Computed values

Task: estimate the DD-RSH-CAM result for MgCd₂HgS₄ (Pm).
Answer: computed band gap 2.7 eV